Simulation summary

In5Ga2P6As in R3m, Cd substituting for Ga (next to 4 P), 1 in 6 by DFT-r2SCAN -> lattice parameter a 4.114 Å, cell length c 70.88 Å, mean distance between the dopant and its 4 nearest neighbours 2.593 Å, volume change per atom 0.777 %
(100)-oriented Y5PdTe4 surface in I4/m, tetragonal, 9.5 Å slab by DFT-PBEsol -> surface formation energy 0.88 J/m2
HfTiV2O8 in Cmmm, (010) surface, 9.9 Å film by DFT-HSE06 (remark: doubtful) -> theoretical VBM–CBM gap 0.53 eV
(10-10)-oriented PdNi5 surface in P-3m1, trigonal, 11.0 Å slab by DFT-r2SCAN -> average nearest-neighbor distance 2.425 Å, film thickness measured between the outermost atomic centers 9.740 Å, shortest interatomic distance 2.370 Å
TiV2Mo in Fm-3m, (110) surface, 8.6 Å film by HSEsol -> WF 4.67 eV
MnCl4 in P2/c, neutral Cl vacancy (1-fold site), 30-atom cell by mBEEF -> cell spin magnetic moment 19 Bohr magnetons, maximum spin magnetic moment on a single atom 3.753 Bohr magnetons
ytterbium trialuminide, (311) slab, thickness ≈ 8 Å, Pb substituted for the outermost Al by DFT-PBEsol (remark: doubtful) -> DOS near E_F (about ±0.2 eV) 1.094 states/eV per atom
Pd3Ag in Pm-3m, cubic by vdW-DF-cx -> DOS near E_F (about ±0.2 eV) 1.049 states/eV per atom
Ta8V in I4/mmm, tetragonal, Hf_Ta (14-fold site), 1 of 24 replaced by PET-OMAD-S (machine-learned potential) -> ΔE_sub 0.30 eV
2H-TaSe2 in P63/mmc, Ca substituting for Ta, 1 in 8 by r²SCAN+D3(BJ) -> ΔE_sub 0.59 eV
(010)-oriented BaMg2S3 surface in Immm, orthorhombic, 12.9 Å slab by DFT-HSE06 -> EA 2.56 eV
SrAgIn2 in R-3m, (11-20) surface, 9.3 Å film by DFT-PBEsol -> DOS near E_F (about ±0.2 eV) 0.557 states/eV per atom
MgCd2Cu in Fmmm by SevenNet-l3i5 (machine-learned potential) -> average volume per atom 18.4 Å³/atom
WCo3 in I4/mmm, (100) surface, 7.1 Å film by DFT-PBEsol -> average nearest-neighbor distance 2.431 Å, film thickness measured between the outermost atomic centers 5.330 Å, shortest interatomic distance 2.401 Å
kyanite (Al2SiO5), Pt_Al (site 4 of 4), 1 of 8 replaced by optB86b-vdW -> cell spin magnetic moment 1 Bohr magnetons, maximum spin magnetic moment on a single atom 0.613 Bohr magnetons
AgGaGeSe4 in I-4 by DFT-HSE06 -> lattice parameter a 5.865 Å, cell length c 10.50 Å
(11-20)-oriented HfNbWC3 surface in P3m1, trigonal, 6.3 Å slab by PET-MAD-S 1.6 (machine-learned potential) -> surface formation energy 3.18 J/m2
CdZn7S6Se2 in P3m1, trigonal, Cd_Zn× (site 6 of 7), 48-atom cell, chemical potentials of the pure elements by r²SCAN+D4 -> formation energy E_f 0.55 eV
LaYBi2 in R-3m, Ge substituting for Bi, 1 in 14 by DFT-r2SCAN -> lattice parameter a 4.575 Å, cell length c 22.34 Å, mean distance between the dopant and its 6 nearest neighbours 3.079 Å, volume change per atom -1.352 %
Ti6PdAu in Pm-3, cubic, Zn_Pd, 1 of 4 replaced by DFT-r2SCAN -> ΔE_sub 0.74 eV
ZrTi2N2O3 in C2/m, monoclinic by RS-DDH -> theoretical largest E_g near the Fermi energy 3.226 eV, theoretical energy separation between the highest filled and lowest empty states 3.226 eV
TiTa4Mo5 in P4/mmm, (110) surface, 9.0 Å film by DFT-PBEsol -> WF 4.69 eV
Nb3CrC4 in Pm-3m, cubic by MACE-MPA-0 (machine-learned potential) -> average volume per atom 10.9 Å³/atom
Cu3NiTe2Se2 in Cmm2, orthorhombic by DFT (LDA) (remark: doubtful: it includes the strain energy of another functional's geometry) -> excess enthalpy over a mechanical mixture of P-43m Cu3NiTe4 and P-43m Cu3NiSe4 -10.84 meV/atom
vanadia in Cc, monoclinic by DFT-r2SCAN -> lattice parameter a 7.334 Å, lattice parameter b 7.419 Å, cell length c 8.885 Å
(11-20)-oriented MgScCu2Ga2 surface in P-3m1, trigonal, 10.6 Å slab by DFT-r2SCAN -> surface formation energy 1.45 J/m2
Nb4AuSiC2 in P-6m2, hexagonal, V_Si×, 32-atom cell, chemical potentials of the pure elements by DFT-HSE06 (remark: doubtful: it includes the strain energy of another functional's geometry) -> formation energy E_f 2.00 eV
WAl2 in Fmmm, orthorhombic by DFT-HSE06 -> DOS near E_F (about ±0.4 eV) 0.567 states/eV per atom
Ti3V2Al in Cmmm, orthorhombic by HSEsol -> DOS near E_F (about ±0.4 eV) 0.906 states/eV per atom, Voigt–Reuss–Hill shear modulus 32.20 GPa, isotropic Young's modulus in the Voigt–Reuss–Hill (VRH) scheme 89.86 GPa, Poisson's ratio ν_H in the Hill approximation 0.396, polycrystalline longitudinal sound velocity 6.077 km s⁻¹, shear sound speed (polycrystalline) 2.526 km s⁻¹
La4In2O in I4/mmm, tetragonal by MACE-MPA-0 (machine-learned potential) (remark: without LO-TO splitting) -> top zone-centre optical mode 254 cm-1
hexagonal niobium diboride, Ga_Nb, 4.17% Ga doping by DFT-PBEsol -> DOS near E_F (about ±0.4 eV) 0.334 states/eV per atom
In9GaSn2 in P4/mmm, tetragonal, In_Sn×, 24-atom host supercell by DFT-r2SCAN -> average outward displacement of the defect's nearest neighbors 0.011 Å, maximum atomic displacement in the host lattice 0.031 Å